Formula, Space group, Case, Functional, Remark, Result
Ta3TiMn8W4, Pm-3m, -, HSE, doubtful: it includes the strain energy of another functional's geometry, formation energy 0.6 eV/atom
GeSb2S4, I-4m2, -, r²SCAN, -, average volume per atom 23 Å³/atom
Pb₄MgS₃Se₂, I4mm, -, r²SCAN, -, conduction-band effective mass 0.28 m0
BaSrO₄, C2/m, at p = 8 GPa, HSE, -, theoretical band-gap energy 4.2 eV
Sr2Fe3O5, Cmmm, spins alternating (001) planes, GGA-PBEsol, -, mean density of states in a window of roughly ±0.4 eV centred on E_F 0.684 states/eV per atom; maximum spin magnetic moment on a single atom 2.575 Bohr magnetons; ΔE relative to the FM-initialized calculation 88.88 meV per Fe atom
Co₂PtCu, Pmmm, -, GGA-PBEsol, -, lowest q = 0 optical phonon frequency ν_opt (minus sign if imaginary) 110.3 cm⁻¹
Au₈In₂Bi, P1̄, -1.6% equibiaxial strain in (100), r²SCAN, -, mean density of states in a window of roughly ±0.4 eV centred on E_F 0.309 states/eV per atom
Mg₂Sc₂Co, I4/mmm, at p = 2 GPa, LAK, -, mean density of states in a window of roughly ±0.2 eV centred on E_F 0.292 states/eV per atom; electron spin polarization in an energy window around E_F 46.37 %; maximum spin magnetic moment on a single atom 1.655 Bohr magnetons